DFT results

* Cu4S3Se in P3m1: PBE mass density 4.821 g/cm³, average nearest-neighbor distance 2.266 Å, lattice parameter a 3.691 Å, unit-cell edge length c 12.53 Å, average Cu-site bond length (4 nearest neighbors) 2.294 Å
* CuPt-ordered InGaAs₂ in R3m, rhombohedral: PBEsol (remark: without LO-TO splitting) highest optical phonon frequency at Γ 245 1/cm
* HfWTiO₆ in Imm2, orthorhombic: PBE (remark: doubtful) maximum spin magnetic moment on a single atom 0.858 Bohr magnetons
* VMoTe₂ in P3̄m1, trigonal: PBE (remark: doubtful) total magnetic moment per atom 0.25 Bohr magnetons per atom
* WMn₃Zn₄ in P4/mmm, tetragonal: PBEsol DOS near E_F (about ±0.2 eV) 0.542 states/eV per atom, spin polarisation near the Fermi level -14.75 %, maximum spin magnetic moment on a single atom 3.057 Bohr magnetons
* RuRh2Co2 in I4/mmm: PBEsol formation energy 0.06 eV per atom
* SnSi₇ in P4̄3m, cubic, +1.5% uniaxial deformation along [110]: LDA strain energy per atom 2.125 meV/atom, σ_uniaxial (tensile > 0) 2.146 GPa
* In₅N₃As₂ in I4̄m2, tetragonal: PBE DOS near E_F (about ±0.2 eV) 0.157 states/eV per atom